DFT results

We ran DD-r2SCANH on PbNi2Br6 in P-31m, #162 and found that its largest spin moment on one atom is 1.641 μB.
When Mo2Ru in P-3m1 is calculated with HSE06, the density of states within about 0.2 eV of the Fermi level is 0.857 states/eV per atom.
We ran PBEsol on Ag2YGaGeO6 in C2, #5 and found that its volume is 14.0 Å³/atom.
When Ti2Mo2CN in Imm2, #44 (-3% biaxial strain in the (100) plane) is calculated with r2SCAN, the volume is 12.3 Å³/atom.
We ran r2SCAN on Ca3Al2In4 in C2/m (remark: doubtful: this method may have relaxed the cell to another structure than the given one) and found that its volume is 26.0 Å³/atom.
When Ge6Se5Te in C2/m (at 2 GPa) is calculated with r2SCAN, the volume is 22.6 Å³/atom.
We ran DD-r2SCANH on C12H14N4O6Cd in P-1, #2 and found that its calculated smallest direct gap is 6.006 eV.
We ran r2SCAN on MnNi2 in Pnma, #62 and found that its density of states within about 0.4 eV of the Fermi level is 0.802 states/eV per atom, its spin polarisation near the Fermi level is -10.10 % and its largest spin moment on one atom is 3.642 μB.
When Rb2NaTa3S9 in P-3m1, #164 is calculated with PBEsol, the formation energy is -0.99 eV/atom.
We ran vdW-DF-cx on tetradymite-type Sb2SeTe2 in R-3m (-1% biaxial strain in the (11-20) plane) and found that its energy relative to the unstrained cell is 1.466 meV/atom and its mean in-plane stress, positive in tension is -0.780 GPa.
We ran HSE06 on HfCuPb in P63/mmc, #194 (remark: without LO-TO splitting) and found that its highest zone-center phonon is 182 cm-1.
When FrK2AgAu2As2 in C2/m, #12 is calculated with HSE06, the calculated band gap is 1.51 eV.
When YMnPdGe2 in I-4m2, #119 is calculated with PBEsol+DMFT, the largest lasting moment of a d shell in the paramagnet is 3.145 μB and the largest instantaneous moment of a d shell is 3.378 μB.
We ran TASK on AuCu2GeTe4 in Aem2 and found that its density of states within about 0.4 eV of the Fermi level is 0.384 states/eV per atom.
We ran r2SCAN on BaSrMg2In6 in C222, #21 (-3% biaxial strain in the (001) plane) and found that its lattice constant a is 6.536 Å, its lattice constant b is 12.27 Å, its lattice constant c is 6.884 Å, its density is 5.788 g/cm³, its mean distance to the nearest neighbour is 2.984 Å and its shortest distance from Ba to its first shell of neighbours is 3.552 Å.
When C2H6Hg2O6S2 in C2/c, #15 (at 1.5 GPa) is calculated with HSE06+D3(BJ), the calculated band gap is 4.34 eV.
When In5AlAs2P4 in P1, #1 (+1% biaxial strain in the (010) plane) is calculated with r2SCAN, the electron effective mass is 0.08 m_e.
We ran PBEsol+D3(BJ) on Ag2CdGeS3Se in Cm (remark: doubtful: it includes the strain energy of another functional's geometry) and found that its formation energy is -0.29 eV/atom.
We ran HSE06 on Co2PdSe4 in P1 (Cm order) and found that its calculated band gap is 0.00 eV.
We ran GAM on MoTiTe4 in P2/m, #10 (remark: doubtful: it includes the strain energy of another functional's geometry) and found that its formation energy is 0.03 eV/atom.
When CaPtPdGe2 in I-4m2, #119 is calculated with PBEsol, the elastic constant C33 is 162.9 GPa, the elastic constant C44 is 35.26 GPa, the Poisson's ratio (Hill average) is 0.395, the longitudinal speed of sound in a polycrystal is 3.904 km/s, the transverse speed of sound in a polycrystal is 1.624 km/s and the elastic Debye temperature is 206.7 K.
When CdAl2O4 in P21/m is calculated with r2SCAN, the volume is 10.2 Å³/atom.
Measurements on KO3I (P1) find an optical gap of 4.02 eV (single crystal, 298 K, optical absorption edge). When KO3I in P21/m, #11 is calculated with LDA, the calculated smallest direct gap is 2.950 eV.
We ran r2SCAN on rorisite (CaFCl) (+1.2% biaxial strain in the (001) plane) and found that its lowest optical phonon at the zone centre (negative if imaginary) is 136.4 cm⁻¹.
When Sn2Te3 in R-3m (+3.6% biaxial strain in the (0001) plane, other dimensions held) is calculated with r2SCAN+rVV10, the density of states within about 0.2 eV of the Fermi level is 0.546 states/eV per atom and the mean in-plane stress, positive in tension is 2.595 GPa.
When FeCoNi2 in I4/mmm, #139 (-1.2% biaxial strain in the (001) plane) is calculated with PET-OMat-S (machine-learned potential), the volume is 10.9 Å³/atom.
When CsGeTaS5 in P-1, #2 (at 3 GPa) is calculated with r2SCAN (remark: doubtful), the electron effective mass is 0.42 m_e.
We ran SCAN on VPt4Ge3 in I4/mmm, #139 (on the lattice of VRu4Ge3) and found that its magnetic moment is 0.27 μB/atom.
When Ti7W6O30 in P3 is calculated with PBEsol, the density of states within about 0.4 eV of the Fermi level is 0.268 states/eV per atom.
We ran r2SCAN+rVV10 on HfV4Mo in Cmmm and found that its volume is 14.9 Å³/atom.
When Co3AsO8 in R-3m, #166 (at 20 GPa) is calculated with r2SCAN, the volume is 9.0 Å³/atom.
When Cd3Sn3Se5Te in C2/m, #12 is calculated with HSE06, the calculated band gap is 0.00 eV.